| formula | space group | case | theory | remark | work function [eV] | measured |
|---|---|---|---|---|---|---|
| TiTaFeCo | F-43m | (110) surface, 8.4 Å film | PBEsol | - | 4.35 | - |
| PtVHf₂ | No. 123 | (110) slab, t_film = 6.9 Å | BLYP | doubtful | 3.29 | - |
| Ga₂CuPd₃ | No. 123 | (110) slab, t_film = 8.8 Å | HISS+SOC | - | 4.86 | - |
| Au8Ag3 | - | (100) film, about 13 Å thick ({510} on the underlying cubic axes), with Hg for the outermost Au | HISS | - | 4.55 | - |
| SnIrSe₄ | No. 12 | sheet, 1L nanosheet | r2SCAN+D3(BJ)-ATM | - | 5.97 | - |
| AlZn₂Ba | No. 160 | (112̄0) slab, t_film = 4.3 Å | PBEsol | - | 3.36 | - |
| Cu3Au-type Pt₃Zr | - | (111) slab, t_film = 9.2 Å | TASK | - | 4.73 | - |
| ZnAuPdMg | No. 216 | (110) slab, t_film = 11.1 Å | r2SCAN | - | 4.35 | - |
| Ni₂Ta₃ | No. 139 | (110) slab, t_film = 8.9 Å | r2SCAN | - | 4.66 | - |
| CoIr₂Ge₄ | No. 12 | (110) slab, t_film = 9.8 Å | HSE06 | - | 4.71 | - |
| chrome carbide | No. 63 | (110) slab, t_film = 8.0 Å | PBEsol | - | 4.36 | - |
| aluminum | No. 166 | (112̄0) slab, t_film = 11.4 Å | r2SCAN | - | 4.17 | Al (phase not stated): work function 4.2 eV (value at 0 K) |